First-principles data

crystal  system  method  remark  maximum energy along the proposed reaction path, relative to the gas-phase reactant [eV]
*SiH2I2 → *SiH2I + *I over Mo(321)  -  RPBE//rev-vdW-DF2  it probably has a faster way to split; no saddle, as the path falls straight to the products; a reactant or product has no intact minimum; further bonds break past the saddle  -2.81
*Al(CH3)Cl2 → *Al(CH3)Cl + *Cl over Ru(0001)  -  rev-vdW-DF2  this method missed its lab check; the path may not begin at the reactant's pose; no saddle, as the path falls straight to the products  -2.33
HF* → F* + H* on N/Ti-terminated TiN(100)  -  RPBE//rev-vdW-DF2  no saddle, as the path falls straight to the products; a reactant or product has no intact minimum  -0.22
decomposition of adsorbed Rh(acac)3 to adsorbed Rh(acac)2 and adsorbed acetylacetonate on the rhodium (111) surface precovered with 7.6 hydrogen atoms per square nanometer  1.57 nm² cell, acac: acetylacetonate  optB88-vdW//rev-vdW-DF2  the same calculation in rev-vdW-DF2 missed its lab check on clean surfaces' barriers; any barrier to entering the layer is left out; no saddle, and the path may rise further  -1.09
elementary step AlI3* → AlI2* + I* on the Al-terminated (001) surface of θ-phase CuAl2 at a preadsorbed Cu coverage of 21.9 nm⁻²  slab cell with a surface area of 1.46 nm²  rev-vdW-DF2  this method missed its lab check on clean surfaces' barriers; the layer has a lower arrangement that the search missed; the surface itself rearranges; the layer rearranges into a lower form than its reference; the layer is metastable; no saddle was found on the path; a reactant or product has no intact minimum; further bonds break past the saddle  -2.68
the reaction Zn(C2H5)F* → ZnF* + C2H5* on W(110)  -  optB88-vdW//rev-vdW-DF2  the same calculation in rev-vdW-DF2 missed its lab check; no saddle, as the path falls straight to the products; further bonds break past the saddle  -2.11
I2(a) → 2 I(a) on PtSi(011) (Si termination, b < a < c)  -  optB88-vdW//rev-vdW-DF2  the same calculation in rev-vdW-DF2 missed its lab check; no saddle, as the path falls straight to the products; a reactant or product has no intact minimum  -2.49
*AlHF2 → *AlF2 + *H over Ir(111)  -  optB88-vdW//rev-vdW-DF2  the same calculation in rev-vdW-DF2 missed its lab check; no saddle was found on the path  -2.30
reaction Mo(CO)6* → Mo(CO)5* + CO* on Si-terminated tetragonal MoSi2(112) precovered with 15.7 Si per nm²  slab cell with a surface area of 1.65 nm²  rev-vdW-DF2  this method missed its lab check on clean surfaces' barriers; the barrier may be far too high, as the path may not begin at the reactant's lowest pose; the surface itself rearranges; the layer rearranges into a lower form than its reference; the search may have missed a lower arrangement of the layer; the layer is metastable; the barrier may be far too high, as the top wasn't joined to the reactant; no saddle, as the path falls straight to the products  -0.47
the reaction AlH(CH3)Cl* → Al(CH3)Cl* + H* on Al/Ir-terminated IrAl(110)  -  RPBE//rev-vdW-DF2  no saddle was found on the path  -2.10
reaction Al(CH3CH(CH2)CH3)2(CH3)* → Al(CH3CH(CH2)CH3)2* + CH3* on Al-terminated Al3Ti(110)  -  RPBE//rev-vdW-DF2  no saddle, as the path falls straight to the products; further bonds break past the saddle  0.38
reaction Al(CH3CH(CH2)CH3)2(CH2CHCH2)* → Al(CH3CH(CH2)CH3)(CH2CHCH2)* + CH3CH(CH2)CH3* on Al/Rh-terminated RhAl(110)  -  RPBE//rev-vdW-DF2  no saddle was found on the path  -0.47